Simulation summary

Hf2ZrTiS8 (space group P3m1), neutral S vacancy (site 5 of 8), 36-atom cell
functional: rVV10
calculated maximum gap around the Fermi energy: 0.376 eV
calculated energy separation between the highest filled and lowest empty states: 0.000 eV

O6OsRuSr (space group P312, No. 149), point defect S_O, 16.7% S-doped
functional: WC
total magnetic moment per cell: 0.000 μB

Ga7AsSb6 (space group Imm2), Te substituting for Sb (site 3 of 3), 1 in 12
functional: SevenNet-l3i5 (machine-learned potential)
substitution energy: -0.16 eV

FeMn(11-20) surface (space group R-3m, No. 166), 6.1 Å thick
functional: DFT-PBEsol
remark: doubtful: the cells may be in different spin or electronic states, so their differences needn't come from the stated change
average DOS within approximately ±0.2 eV of the Fermi level: 1.256 states/eV per atom
spin polarization around the Fermi energy: -6.72 %
largest local magnetic moment (spin contribution): 2.827 μB

CaO6Pb2Ru (space group P2_1/c, No. 14)
functional: PBEsol+DMFT
calculated band gap: 0.00 eV

CdCl2 (space group R-3m, No. 166)
functional: rev-vdW-DF2
me*: 0.35 m0

MgRh3Ti2 (space group P4/mmm, No. 123), neutral point defect V_Rh (next to 4 Mg, 6 Rh and 4 Ti), supercell size: 24 atoms
functional: DFT-r2SCAN
mean radial displacement of the defect's first coordination shell (positive outward): -0.025 Å
maximum host-atom displacement Δr_max: 0.139 Å

GaAlNAs (space group P2221), (110) surface, 10.7 Å film
functional: DFT-HSE06
electron affinity (EA): 4.45 eV

Sr2FeO3 (space group Immm)
functional: DFT-HSE06
calculated band gap: 1.60 eV

Hg3MgTe4(11-20) surface (space group R3m, No. 160), 9.2 Å thick
functional: PBEsol+D3(BJ)
remark: doubtful: it includes the strain energy of another functional's geometry
surface formation energy: 0.51 J m⁻²

AlMg2Pt3(010) surface (space group Cmmm, No. 65), 12.3 Å thick
functional: DFT-HSE06
average DOS within approximately ±0.2 eV of the Fermi level: 0.278 states/eV per atom

BiIO2Ra (space group C2/c, No. 15)
functional: CAM-B3LYP
calculated maximum gap around the Fermi energy: 6.706 eV
calculated energy separation between the highest filled and lowest empty states: 6.706 eV

Ag2Cu2Pt3 (space group C2/m, No. 12)
functional: DFT-r2SCAN
cell volume per atom: 14.8 Å3/atom

Al3AsGa2PSb3 (space group C2, No. 5)
functional: MACE-MPA-0 (machine-learned potential)
cell volume per atom: 26.4 Å3/atom

Mg3Si2, thin (100)-oriented layer, ~8 Å thick, outermost Mg replaced by In
functional: PBEsol+D3(BJ)
calculated band gap: 0.00 eV

In6LaY (space group P4/mmm, No. 123), point defect Sr_La, sublattice concentration 1/4
functional: DFT (LDA)
average DOS within approximately ±0.4 eV of the Fermi level: 0.486 states/eV per atom

GaO4Ta (space group Cmmm, No. 65), point defect N_O (next to 1 Ga and 2 Ta), sublattice concentration 1/16
functional: DFT-HSE06
substitution energy: 4.97 eV

AgGeMg2Te4 (space group I-42m, No. 121), neutral point defect V_Ge, supercell size: 32 atoms
functional: r2SCAN+D3(BJ)
average DOS within approximately ±0.4 eV of the Fermi level: 0.137 states/eV per atom

Al2InN4Y (space group I-4, No. 82), neutral point defect V_Y, supercell size: 40 atoms
functional: DFT-PBEsol
calculated maximum gap around the Fermi energy: 0.988 eV
calculated energy separation between the highest filled and lowest empty states: 0.321 eV

Ta2Ti2Zn(010) surface (space group Fmmm, No. 69), 6.5 Å thick
functional: PBEsol+DMFT
largest persistent d-electron local moment in the paramagnet: 0.446 μB
largest equal-time local magnetic moment of any d shell: 1.742 μB
ratio of the quasiparticle effective mass to the band mass: 1.250

K2MnH6 (space group Fm-3m)
functional: DFT-PBEsol
a: 8.071 Å
ρ: 1.758 g/cc
average nearest-neighbor distance: 1.917 Å
average distance from K to its 12 nearest neighbors: 2.878 Å

AgCu3, thin (110)-oriented layer, around 8 Å thick, {100} surface in the parent cubic setting, substitutional In on the outermost Ag sites
functional: SOGGA
average DOS within approximately ±0.2 eV of the Fermi level: 0.374 states/eV per atom

CdMgO4Zn2 (space group I-42m, No. 121), neutral point defect V_Cd, supercell size: 32 atoms
functional: TASK
total magnetic moment per cell: 2 μB
largest local magnetic moment (spin contribution): 0.435 μB

CoTa2 (space group I4/mcm, No. 140), point defect Mo_Co, sublattice concentration 1/8
functional: DFT-HSE06
substitution energy: 1.71 eV